Computed values

| formula | symmetry | case | functional | work function [eV] |
|---|---|---|---|---|
| NiPdAs(11$\bar{2}$1) surface | P$\bar{6}$2m, hexagonal | terminated by 2 As over 2 Pd | r2SCAN | 4.9 |
| NbMnSi(11$\bar{2}$1) surface | P$\bar{6}$2m, hexagonal | terminated by MnSi over Nb | r2SCAN | 4.3 |
| GdMg$_3$(100) surface | Fm$\bar{3}$m, cubic | terminated by 2 Mg over GdMg | r2SCAN | 3.4 |
| AuSnIrS3 | Cmcm | (010) surface, ending in Au over Sn | r2SCAN | 4.8 |
| LaCr2Al20 | Fd-3m | (110) surface, ending in half a plane of CrAl over 2 Al | r2SCAN | 4.3 |
| V$_6$CrMn(011) surface | Amm2, orthorhombic | terminated by 2 V over VMn | r2SCAN | 3.9 |
| L10 VIr(100) surface | - | terminated by Ir over V | r2SCAN | 4.5 |
| BaSrGa$_2$Si$_2$(01$\bar{1}$2) surface | P$\bar{3}$m1, trigonal | terminated by Ga over Si | r2SCAN | 3.3 |